First-principles data

Task: estimate the HSE06 result for a (010)-oriented Ba2SeTe surface (space group Pmmn, no. 59) (film thickness 6.8 Å).
Answer: electron affinity 2.0 eV

Task: estimate the PBEsol result for a (110)-oriented pyrite-type MgTe2 surface (film thickness 9.9 Å).
Answer: electron affinity 3.9 eV

Q: What does HSE06 give for a (010)-oriented film of BiS2Sc (film thickness ca. 7 Å, Miller–Bravais indices {11-20} in the underlying hexagonal lattice) (remark: doubtful)?
A: The electron affinity is 3.8 eV.

Task: estimate the r2SCAN result for a (001)-oriented BCa2FN2 surface (space group Pnma, no. 62) (film thickness 9.9 Å).
Answer: electron affinity 1.6 eV

Task: estimate the HSE06+SOC result for a freestanding sheet of Hf4S7Se.
Answer: electron affinity 4.9 eV

Q: What does HISS give for a (100)-oriented BeCdSe2 surface (space group Pmn21, no. 31) (film thickness 7.8 Å)?
A: The electron affinity is 3.3 eV.

Task: estimate the r2SCAN result for a (010)-oriented Ca2CrNbO6 surface (space group P21/c, no. 14) (film thickness 5.5 Å) (remark: not the ground state).
Answer: electron affinity 2.6 eV

Q: What does PBEsol give for a (010)-oriented AsNSr2Zn surface (space group P21/m, no. 11) (film thickness 6.0 Å)?
A: The electron affinity is 2.9 eV.